[r²SCAN] Y5Ir3(110) in P4/ncc, terminated by Y2Ir2 over 2 Y: vacuum work function = 3.36 eV